| compound | symmetry | method | remark | E_form [eV/atom] |
|---|---|---|---|---|
| Bi2MgO6 | No. 136 | LDA | doubtful: it includes the strain energy of another functional's geometry | -1.61 |
| Pb6TeS2Se3 | No. 8 | PBE | - | -0.47 |
| GaInCu2O4 | No. 164 | MACE-MPA-0+D3(BJ) (machine-learned potential) | - | -1.33 |
| Ta2HfV2C5 | No. 44 | MACE-MPA-0 (machine-learned potential) | - | -0.63 |
| Re2W2S7Se | No. 6 | optB88-vdW | doubtful: it includes the strain energy of another functional's geometry | -0.69 |
| Mo2TiSi6 | No. 21 | PET-OMat-S (machine-learned potential) | - | -0.50 |
| InGaN2 | Cm | PET-OMat-S (machine-learned potential) | - | -0.19 |
| Ba2ZnSb2 | Ibam | PET-OMAD-S (machine-learned potential) | - | -0.87 |